Simulation summary

When Li₂YLuF₈ in I-4 is calculated with WC (remark: doubtful: it includes the strain energy of another functional's geometry), the LiYF₄–LiLuF₄ mixing energy (I41/a endmembers as reference) is 0.211 meV atom⁻¹.